Simulation summary

According to r2SCAN with the gap of HSE06, with independent particles, cubic KTO (KTaO3) (space group Pm-3m) has a max. principal RI (λ = 450 nm) of 2.24.
According to r2SCAN with the gap of HSE06, with independent particles, cubic BaSrMgWO6 (space group F-43m) has a max. principal RI (λ = 450 nm) of 2.17.
According to r2SCAN with the gap of HSE06, with independent particles, BeAl2SiN4 (space group I-42m) has a max. principal RI (λ = 450 nm) of 2.08.
According to r2SCAN with the gap of G0W0 from r2SCAN, with independent particles, cubic Ba3MoO6 (space group Fm-3m) (gap: G0W0, wavelength: 450, height: 90) has a max. principal RI (λ = 450 nm) of 2.19.
At the r2SCAN with the gap of HSE06, with independent particles level, Sr3MgNb2O9 (space group P-3m1) shows a max. principal RI (λ = 450 nm) of 2.15.
According to r2SCAN with the gap of HSE06, with independent particles, BaLaGaO4 (space group Cmc21) has a max. principal RI (λ = 450 nm) of 2.09.
According to r2SCAN with the gap of HSE06, with independent particles, RbPaO3 (space group Pm-3m) has a max. principal RI (λ = 450 nm) of 2.01.
According to r2SCAN with the gap of HSE06, with independent particles, orthorhombic SLAO (SrLaAlO4) (space group Cmcm) has a max. principal RI (λ = 450 nm) of 2.01.
At the r2SCAN with the gap of HSE06, with independent particles level, rhombohedral sodium niobium oxide (NaNbO3) (space group R3c) shows a max. principal RI (λ = 450 nm) of 2.29.
According to r2SCAN with the gap of HSE06, with independent particles, CsPaO3 (space group Pm-3m) has a max. principal RI (λ = 450 nm) of 2.09.
According to r2SCAN with the gap of G0W0 from r2SCAN, with independent particles, hexagonal yttrium indium oxide (YInO3) (space group P63cm) (gap: G0W0, wavelength: 450, height: 90) has a max. principal RI (λ = 450 nm) of 1.99.
According to r2SCAN with the gap of HSE06, with independent particles, orthorhombic MgAl2GeN4 (space group Pmn21) has a max. principal RI (λ = 450 nm) of 2.13.
At the r2SCAN with the gap of VASP's r2SCAN, with independent particles level, trigonal barium magnesium tantalate (Ba3MgTa2O9) (space group P-3m1) (gap: own, wavelength: 450, height: 90) shows a max. principal RI (λ = 450 nm) of 2.24.
According to r2SCAN with the gap of HSE06, with independent particles, triclinic BiInTa2O8 (space group P-1) has a max. principal RI (λ = 450 nm) of 2.39.
At the r2SCAN with the gap of G0W0 from r2SCAN, with independent particles level, scheelite-type BaWO4 (space group I41/a) (gap: G0W0, wavelength: 450, height: 90) shows a max. principal RI (λ = 450 nm) of 1.86.
According to r2SCAN with the gap of HSE06, with independent particles, monoclinic SrAlSiN3 (space group P21) has a max. principal RI (λ = 450 nm) of 2.20.